rev-vdW-DF2 predicts that an ordered monolayer of the sulfonic acid C8H18O3S (R-SO3H → RSO3* + ½ H2, R = octyl) on pristine Pt(111) (remark: not checked against measurements; a small difference, which magnifies errors; at one density or more, includes a rearrangement of the surface) has a reaction energy per additional molecule as coverage goes from 3.75 to 4.28 nm⁻² (negative if favourable) of -1.3 eV and a reaction energy per additional molecule as coverage goes from 4.28 to 5.00 nm⁻² (negative if favourable) of -0.4 eV.

rev-vdW-DF2 gives an ordered monolayer of the amine C18H39N (R-NH2 → RNH2*, R = octadecyl) on pristine (10-10) face of AlN (remark: not checked against measurements; a small difference, which magnifies errors; at one density or more, protons moved, so the layer isn't quite the equation's product) a reaction energy per additional molecule as coverage goes from 2.59 to 3.24 nm⁻² (negative if favourable) of -3.7 eV and a reaction energy per additional molecule as coverage goes from 3.24 to 4.32 nm⁻² (negative if favourable) of -3.7 eV.